Calculated properties

At the r²SCAN+rVV10 level, tetrakis(ethylmethylamido)hafnium adsorbed on a full inhibitor layer of acetic acid (bound by AcOH → C2H3O2* + ½ H2; 7.4 per nm²) on clean W(110) (1.48 nm² supercell) (remark: not checked against measurements) shows an adsorption energy of the intact molecule, negative when bound of -0.69 eV.
According to rev-vdW-DF2//r²SCAN+rVV10, MoCl5 adsorbed on a full inhibitor layer of butanethiol (bound by BuSH + OH* → C4H9S* + H2O; 4.1 per nm²), less one molecule per cell, on amorphous WO₃ with an OH density of 4.1 nm⁻², as a model of native W oxide (1.46 nm² supercell) (remark: not checked against measurements; includes a rearrangement of the surface; one patch of a glass that a learned potential made) has an adsorption energy of the intact molecule, negative when bound of -1.21 eV.
At the rev-vdW-DF2//r²SCAN+rVV10 level, methoxo(methyl)bis(methylcyclopentadienyl)hafnium adsorbed on a full inhibitor layer of butylphosphonic acid (bound by BuPO3H2 + OH* → PC4H10O3* + H2O; 3.4 per nm²) on amorphous SiO₂ with 4.1×10¹⁴ OH/cm² (1.45 nm² supercell) (remark: not checked against measurements; one patch of a glass that a learned potential made; the slab has a lower form) shows an adsorption energy of the intact molecule, negative when bound of -0.95 eV.
According to ωB97M-V//r²SCAN+rVV10, H2 adsorbed on a full inhibitor layer of (dimethylamino)trimethylsilane (bound by SiMe3(NMe2) + H* → SiC3H9* + C2H7N; 2.0 per nm²) on (0001) surface of β-Si₃N₄ with 6.0 OH and 6.0 NH groups per square nanometre (1.50 nm² supercell) (remark: r2SCAN+rVV10 missed its lab check on layers' densities and losses; the slab has a lower form) has an adsorption energy of the intact molecule, negative when bound of -0.03 eV.
According to ωB97M-V//r²SCAN+rVV10, acetylacetone (enol) adsorbed on AlN(0001) with 3/4 ML NH₂ and 1/4 ML NH₃ on the top-layer Al atoms (1.00 nm² supercell) (remark: not checked against measurements; the polar slab has an unscreened field) has an adsorption energy of the intact molecule, negative when bound of -0.68 eV.
At the rev-vdW-DF2//r²SCAN+rVV10 level, HfCl4 adsorbed on a full inhibitor layer of C6H6 (bound by C6H6 → C6H6*; 2.5 per nm²), less one molecule per cell, on clean Ru(0001) (1.57 nm² supercell) (remark: not checked against measurements; the inhibitors move aside, over an unknown barrier) shows an adsorption energy of the intact molecule, negative when bound of -2.31 eV.
At the rev-vdW-DF2//r²SCAN+rVV10 level, bis(ethylcyclopentadienyl)ruthenium adsorbed on a full inhibitor layer of trimethoxy(propyl)silane (bound by Si(nPr)(OMe)3 + H* → SiC5H13O2* + CH4O; 1.6 per nm²) on amorphous Ta₂O₅ with 4.7×10¹⁴ OH/cm² (1.27 nm² supercell) (remark: not checked against measurements; one patch of a glass that a learned potential made; the slab has a lower form) shows an adsorption energy of the intact molecule, negative when bound of -0.85 eV.
According to rev-vdW-DF2//r²SCAN+rVV10, (cyclopentadienyl)tris(dimethylamido)hafnium adsorbed on a full inhibitor layer of hexanethiol (bound by HexSH → C6H13S* + ½ H2; 6.1 per nm²) on clean Cu(111) (1.48 nm² supercell) (remark: not checked against measurements) has an adsorption energy of the intact molecule, negative when bound of -0.42 eV.
At the optB88-vdW//r²SCAN+rVV10 level, MoCl5 adsorbed on a full inhibitor layer of 3-hexyne (bound by hexyne → C6H9* + ½ H2; 3.3 per nm²) on clean Mo(110) (1.54 nm² supercell) (remark: not checked against measurements; the adsorbed precursor is ionized, so this holds only at about one per cell) shows an adsorption energy of the intact molecule, negative when bound of -1.53 eV.
According to rev-vdW-DF2//r²SCAN+rVV10, (cyclopentadienyl)tris(dimethylamido)hafnium adsorbed on a full inhibitor layer of bis(dimethylamino)dimethylsilane (bound by SiMe2(NMe2)2 + H* → SiC4H12N* + C2H7N; 1.7 per nm²), less one molecule per cell, on amorphous HfO₂ with 6.7×10¹⁴ OH/cm² (1.19 nm² supercell) (remark: not checked against measurements; one patch of a glass that a learned potential made) has an adsorption energy of the intact molecule, negative when bound of -1.25 eV.
According to RPBE//r²SCAN+rVV10, H2O adsorbed on a full inhibitor layer of 3-hexyne (bound by hexyne → C6H9* + ½ H2; 2.8 per nm²) on bare TiN(100) (1.78 nm² cell) (remark: r2SCAN+rVV10 missed its lab check on layers' densities and losses) has an adsorption energy of the intact molecule, negative when bound of -0.11 eV.
According to rev-vdW-DF2//r²SCAN+rVV10, bis(dimethylamino)dimethylsilane adsorbed on amorphous TiO2 with 4.1 OH per nm² (1.46 nm² cell) (remark: not checked against measurements; one patch of a glass that a learned potential made) has an adsorption energy of the intact molecule, negative when bound of -1.15 eV.
At the rev-vdW-DF2//r²SCAN+rVV10 level, bis(ethylcyclopentadienyl)ruthenium adsorbed on a full inhibitor layer of bis(dimethylamino)dimethylsilane (bound by SiMe2(NMe2)2 + H* → SiC4H12N* + C2H7N; 1.8 per nm²), less one molecule per cell, on amorphous Al₂O₃ with 7.2×10¹⁴ OH/cm² (1.11 nm² supercell) (remark: not checked against measurements; one patch of a glass that a learned potential made; the slab has a lower form) shows an adsorption energy of the intact molecule, negative when bound of -1.06 eV.
At the r²SCAN+rVV10 level, dicarbonyl(methylcyclopentadienyl)(nitrosyl)molybdenum adsorbed on bare Pt(111) (1.07 nm² cell) (remark: its electronic state is in doubt) shows an adsorption energy of the intact molecule, negative when bound of -3.29 eV.
At the optB88-vdW//r²SCAN+rVV10 level, acetic acid adsorbed on clean Co(0001) (0.84 nm² supercell) (remark: not checked against measurements) shows an adsorption energy of the intact molecule, negative when bound of -0.77 eV.
At the r²SCAN+rVV10 level, tetrakis(tert-butoxo)hafnium adsorbed on bare TiSi₂(001) in the C54 phase (1.57 nm² supercell) (remark: not checked against measurements; the slab has a lower form) shows an adsorption energy of the intact molecule, negative when bound of -3.54 eV.
At the optB88-vdW//r²SCAN+rVV10 level, methoxo(methyl)bis(methylcyclopentadienyl)hafnium adsorbed on 2×1-reconstructed Si(100) with both atoms of each dimer terminated by one H apiece (1.18 nm² supercell) (remark: not checked against measurements) shows an adsorption energy of the intact molecule, negative when bound of -0.91 eV.
According to HSE06-D3(BJ)//r²SCAN+rVV10, Hf(NO3)4 adsorbed on Cu2O(100) with 5.6 bridging OH per nm² (a model of copper's native oxide) (1.43 nm² cell) (remark: not checked against measurements) has an adsorption energy of the intact molecule, negative when bound of -1.70 eV.
At the HSE06-D3(BJ)//r²SCAN+rVV10 level, RuO4 adsorbed on hydroxylated monoclinic ZrO2(-111), with 4.5 bridging OH per nm² (1.33 nm² cell) (remark: not checked against measurements; includes a rearrangement of the surface) shows an adsorption energy of the intact molecule, negative when bound of -1.30 eV.
According to RPBE//r²SCAN+rVV10, MoO2Cl2 adsorbed on clean NiAl(110) surface (0.92 nm² supercell) (remark: not checked against measurements; a structure isn't fully relaxed) has an adsorption energy of the intact molecule, negative when bound of -0.78 eV.